DFT results

Lu3BiS6 (P2_1/m, no. 11) by r2SCAN+rVV10 -> shear modulus 22 GPa, Young modulus 55 GPa